Calculated properties

crystal  symmetry  case  method  remark  result
ferroelectric orthorhombic hafnium dioxide  -  oxygen divacancy (V(O)–V(O)), charge +1, spin 1/2, on the O site with 3 Hf at a mean 2.10 Å and the O site with 4 Hf at a mean 2.18 Å, about C1 symmetry, nucleus: O with 3 Hf at 2.05 to 2.13 Å, 3.22 Å from the atom with the most spin  PBEsol on HSE06 geometries  the electron may be partly the host's own  isotropic hyperfine interaction with the oxygen-17 nucleus -4.76 MHz; b(¹⁷O) in A∥ = a + 2b -3.59 MHz; ¹⁷O quadrupolar coupling constant CQ 1.00 MHz; site spin magnetisation (Voronoi-cell integration) 0.044 electrons
alpha-quartz silicon dioxide  No. 154  copper replacing silicon, charge 0, spin 3/2, about C2 symmetry, nucleus: O with 1 Si at 1.63 Å and 1 Cu at 1.79 Å, 1.79 Å from the atom with the most spin, mean of 2 alike  hybrid DFT (HSE06)  -  isotropic hyperfine interaction with the oxygen-17 nucleus -17.7 MHz; b(¹⁷O) in A∥ = a + 2b -16.5 MHz; ¹⁷O quadrupolar coupling constant CQ -7.19 MHz; η 0.60; site spin magnetisation (Voronoi-cell integration) 0.424 electrons; s-projected spin magnetization within the atom's PAW sphere 0.009 electrons
α-aluminium oxide  No. 167  hafnium replacing aluminum, charge 0, spin 1/2, about C3 symmetry, nucleus: O with 4 Al at 1.86 to 1.98 Å, 3.3 Å from the atom with the most spin, mean of 3 alike  hybrid DFT (HSE06)  -  isotropic hyperfine interaction with the oxygen-17 nucleus -21.7 MHz; b(¹⁷O) in A∥ = a + 2b -1.85 MHz; ¹⁷O quadrupolar coupling constant CQ 2.30 MHz; η 0.38; site spin magnetisation (Voronoi-cell integration) 0.032 electrons; s-projected spin magnetization within the atom's PAW sphere 0.002 electrons